DFT results

As1 La6 O12 in R-3 | DFT (r2SCAN) (remark: metallic, and in good metals electrons carry most of the heat) | Pugh's ratio B/G 2.67 | longitudinal sound velocity 5.49 km/s | transverse sound velocity 2.74 km/s | mean acoustic wave velocity 3.08 km/s | ΘD 365 K | minimal lattice thermal conductivity (k_min) 0.97 W/m-K
Ge4 Ir1 Pd3 Sr2 in P-4m2 | DFT (r2SCAN) | Sr 4d PDOS at EF (states/eV/Sr atom) 0.36 | Ir 5d PDOS at EF (states/eV/Ir atom) 0.76 | Pd 4d PDOS at EF (states/eV/Pd atom) 0.28 | Ge 4s PDOS at EF (states/eV/Ge atom) 0.042 | Ge 4p PDOS at EF (states/eV/Ge atom) 0.42
B5 Ir2 Rh1 W2 in Imm2 | DFT (r2SCAN) | average Bader volume of W 12.1 Å3 | average Bader volume of Rh 15.0 Å3 | average Bader volume of Ir 16.3 Å3 | average Bader volume of B 6.8 Å3
Ba1 In2 Pd2 in I4/mmm | DFT (r2SCAN) | Vzz(Ba) -7.47 ×10²¹ V/m² | quadrupole asymmetry parameter for barium 0.00 | Ba quadrupolar coupling magnitude 42.6 MHz | highest nuclear quadrupole resonance frequency of barium 21.3 MHz | Vzz(Pd) 7.19 ×10²¹ V/m² | quadrupole asymmetry parameter for palladium 0.00